Compound, Space group, System, Method, Result
Hg2ZnS3, #36, temperature: 300, Boltzmann equation in the hybrid HSE06, "mean lattice thermal conductivity at 300 K by the Boltzmann equation in HSE06 1.44 W/(m K); mean width of the phonons, as a share of their frequency, at 300 K by the Boltzmann equation in HSE06 3.34 %; share of the lattice thermal conductivity that is tunnelling between modes at 300 K by the Boltzmann equation in HSE06 7.58 %"
CuZn2AlTe4, #121, -, Boltzmann equation in r2SCAN+rVV10, "share of the lattice thermal conductivity that is tunnelling between modes at 300 K by the Boltzmann equation in r2SCAN 0.86 %; ratio of the best direction's lattice thermal conductivity to the worst's at 300 K by the Boltzmann equation in r2SCAN 1.02; lattice thermal conductivity in its worst direction at 300 K by the Boltzmann equation in r2SCAN 12.33 W/(m K); mean width of the phonons, as a share of their frequency, at 300 K by the Boltzmann equation in r2SCAN 1.00 %; mean lattice thermal conductivity at 300 K by the Boltzmann equation in r2SCAN 12.52 W/(m K)"
chalcopyrite MgSiAs2, #122, (1 1 0) surface, DFT-r2SCAN, surface energy 0.73 J/m2
CaMg2P2, #164, -, Slack's formula on r2SCAN's elastic constants, lattice thermal conductivity at 300 K by Slack's formula 27.4 W/(m K)